Computed values

formula & case & functional & remark & bulk energy of the parent phase with respect to monoclinic P21/c bulk [meV per cation] \\
\hline
a free-standing (001) film of 6 cation layers cut from polar orthorhombic (Pca21) HfO2 & polar axis c, 1×2 cell, with 1 × (OH⁻ added on the positive face and H⁺ added on the negative face) per 52 Å² cell & one-shot HSE06 on r2SCAN+rVV10 orbitals and geometries & not checked against measurements & 71.9 \\
a free-standing (100) film of 8 cation layers cut from tetragonal (P42/nmc) ZrO2 & indexed on a 3.6 × 3.6 × 5.2 Å cell, with 1 × (O added as a peroxide) on each face per 37 Å² cell & r2SCAN+rVV10 & not checked against measurements & 60.9 \\
free-standing (001) slab of tetragonal (P42/nmc) Hf$_{0.5}$Zr$_{0.5}$O$_2$ with 2 cation layers & indexed on a 3.6 × 3.6 × 5.2 Å cell, Hf and Zr in alternate planes, bare, held to its symmetry & LDA on r2SCAN+rVV10 geometries & not checked against measurements & 84.5 \\